Simulation summary

vapor-phase ligand metathesis of MoF5 with SiH(CH3)3 giving MoHF4 and SiF(CH3)3 by ωB97M-V//ωB97X-D3(BJ) (ωB97X-V for some structures) → Eckart tunneling correction factor for the highest transition state at 100 °C 1, Eckart tunneling correction factor for the highest transition state at 200 °C 1, Eckart tunneling correction factor for the highest transition state at 300 °C 1, Eckart tunneling correction factor for the highest transition state at 400 °C 1
vapor-phase ligand metathesis of SiH2I2 with SiH(CH3)3 giving SiH3I and SiI(CH3)3 by ωB97M-V//ωB97X-D3(BJ) → Eckart tunneling correction factor for the highest transition state at 100 °C 1, Eckart tunneling correction factor for the highest transition state at 200 °C 1, Eckart tunneling correction factor for the highest transition state at 300 °C 1, Eckart tunneling correction factor for the highest transition state at 400 °C 1
the gas-phase ligand exchange SiH2ClCH3 + Al(CH3)3 → SiH2(CH3)2 + Al(CH3)2Cl by ωB97M-V//ωB97X-D3(BJ) → Eckart tunneling correction factor for the highest transition state at 100 °C 1.1, Eckart tunneling correction factor for the highest transition state at 200 °C 1, Eckart tunneling correction factor for the highest transition state at 300 °C 1, Eckart tunneling correction factor for the highest transition state at 400 °C 1
vapor-phase conversion of Ti(CH3)Cl3 and CH3 into Ti(CH3)Cl2 and CH3Cl by an abstraction mechanism by ωB97M-V//ωB97X-D3(BJ) → Eckart tunneling correction factor for the highest transition state at 100 °C 1.5, Eckart tunneling correction factor for the highest transition state at 200 °C 1.3, Eckart tunneling correction factor for the highest transition state at 300 °C 1.2, Eckart tunneling correction factor for the highest transition state at 400 °C 1.1